Simulation summary

* CdHg2Zn2S5 (R3m): Stillinger-Weber (force field) (remark: without LO-TO splitting) highest optical phonon frequency at Γ 447 cm^-1
* Rh4Ni (Immm): PET-OMat-S (machine-learned potential) V/N 13.5 Å³/atom
* TaNb2Si2 (P4/mbm): HSE12 theoretical bandgap energy 0.00 eV
* FeCu8 (I4/mmm), (001) surface, 7.1 Å film: vdW-DF2 (remark: not the ground state) E_vac − E_F 4.85 eV
* MgTm (Pm-3m): PBEsol+SOC density of states within about 0.2 eV of the Fermi energy 5.018 states/eV per atom, max. atomic spin moment m_s 1.110 μ_B, maximum on-site orbital magnetic moment (absolute value) 2.147 μ_B
* GaAlAsSb(112̄0) (#160), 8.4 Å film: HSE03 electron affinity (EA) 3.93 eV
* Sc4RhInGa2 (R-3m), (11-20) surface, 11.8 Å film: DFT-PBEsol density of states within about 0.2 eV of the Fermi energy 0.655 states/eV per atom
* Sc6Al2O (Fm-3m), Se substituting for O, 1 in 4: DFT-r2SCAN substitution energy 4.92 eV